First-principles data

KLa2FeO6 [R-3] / HSE06 / volumetric mass density 5.442 g/cm^3 / nearest-neighbor distance averaged over all atoms 2.030 angstrom / cell length a 6.048 angstrom / lattice constant c 13.55 angstrom / avg. NN distance at the K site (6 neighbors) 2.562 angstrom
TaAl₂Cu [P4/mmm, No. 123] / SG4 / density of electronic states g(E) within roughly 0.2 eV on either side of the Fermi level 0.257 states/eV per atom / average band velocity magnitude at E_F 6.564 10⁵ m/s / direction-averaged ω_p 5.060 eV / ab-plane unscreened plasma frequency 4.917 eV / c-axis Drude plasma frequency 5.334 eV / (ρλ)_avg over directions 15.32 10⁻¹⁶ Ω m²
Sc₂PbSnO₆ [R3, No. 146], +3% biaxial strain in the (0001) plane, other dimensions held / HSE06 / nearest-neighbor distance averaged over all atoms 2.130 angstrom / shortest Sn nearest-neighbour distance 2.103 angstrom / longest center-to-vertex distance in the Sn coordination polyhedron 2.133 angstrom
ordered Rb₀.₅K₂.₅P [P3m1, No. 156], -0.75% biaxial strain in the (0001) plane / LDA / strain energy per atom 0.584 meV atom⁻¹ / mean in-plane stress (negative in compression) -0.353 GPa
K₂ZnSiTe₄ [I4̄2m, No. 121] / HSE06 / calculated bandgap 1.8 eV
OsRuFe₂P₈ [C2/m, No. 12] / HSE06 / volumetric mass density 6.706 g/cm^3 / nearest-neighbor distance averaged over all atoms 2.249 angstrom / cell length a 9.982 angstrom / lattice parameter b 5.605 angstrom / lattice constant c 7.608 angstrom / lattice angle β of the conventional cell 130.8 deg
ordered Mg₀.₅Zn₀.₅S₀.₇₅Se₀.₂₅ [P3m1, No. 156] / LDA / average volume per atom 21 Å3/atom
Al₂Se₂Te [Immm, No. 71] / HISS / calculated minimum vertical band gap 1.169 eV
LaLuO₃ [P6̄m2, No. 187] / r2SCAN / cell length a 6.100 angstrom / lattice constant c 3.101 angstrom / volumetric mass density 6.014 g/cm^3 / nearest-neighbor distance averaged over all atoms 2.298 angstrom / average distance between Lu and its 6 nearest neighbours 2.266 angstrom
tetragonal scheelite BiVO₄, +2% biaxial strain in the (001) plane, other dimensions held / r2SCAN / lowest q = 0 optical phonon frequency ν_opt (minus sign if imaginary) -37.05 cm⁻¹ / average high-frequency dielectric constant 6.361 / zero-frequency electronic refractive index (directional average) 2.522 / extraordinary minus ordinary refractive index -0.185; vs experiment: unstrained BiVO4 (phase not stated): refractive index 2.45 (at 670 nm, mean index)
ordered Ga₀.₂₅Al₀.₇₅As₀.₂₅Sb₀.₇₅ [Amm2, No. 38], at 4 GPa / N12 / average volume per atom 25 Å3/atom
LaNbSe4 [P2/c] / PBEsol (remark: without LO-TO splitting) / highest Γ-point phonon frequency 276 cm⁻¹
Ta6CN2 [P-31m] / HISS+SOC / density of electronic states g(E) within roughly 0.2 eV on either side of the Fermi level 0.249 states/eV per atom
Ga₃NAs₂ [I4̄m2, No. 119] / PBEsol / average volume per atom 18 Å3/atom
chalcopyrite MgSiP₂ / HSE06 / calculated minimum vertical band gap 2.013 eV; vs experiment: band gap 2.03 eV (chalcopyrite)
Mg8In [I4/mmm] / WC / density of electronic states g(E) within roughly 0.2 eV on either side of the Fermi level 0.397 states/eV per atom
Li₂TeIBr₅ [Cm, No. 8], +1% uniaxial strain along [100] / rVV10 / average volume per atom 29 Å3/atom
Cs2SrSnTe4 [I-42m], on the lattice of Rb2SrSnTe4 / HSE06 / nearest-neighbor distance averaged over all atoms 3.060 angstrom / avg. NN distance at the Cs site (14 neighbors) 4.066 angstrom
Al2NP [Pmn21] / PET-MAD-S 1.6 (machine-learned potential) (remark: without LO-TO splitting) / highest Γ-point phonon frequency 635 cm⁻¹
LiGaSe₂ [I4̄2d, No. 122] / HSE06 / compression modulus 39 GPa
LiCuH [P4/mmm, No. 123] / r2SCAN / (ρλ)_ab 8.368 10⁻¹⁶ Ω m² / product of resistivity and electron mean free path along the c direction 11.45 10⁻¹⁶ Ω m²
LiNbPtCd [F4̄3m, No. 216] / LDA / compression modulus 176 GPa
MgYScHfO6 [R3], -3.6% biaxial strain in the (0001) plane / r2SCAN / cell length a 5.243 angstrom / lattice constant c 14.65 angstrom / volumetric mass density 6.179 g/cm^3 / nearest-neighbor distance averaged over all atoms 2.029 angstrom / shortest Hf nearest-neighbour distance 2.009 angstrom / longest center-to-vertex distance in the Hf coordination polyhedron 2.150 angstrom
BiPO4 [Cmcm] / r2SCAN / E_f -2.1 eV atom⁻¹; vs experiment: BiPO4 (monoclinic, P21/c): formation enthalpy -1173 kJ/mol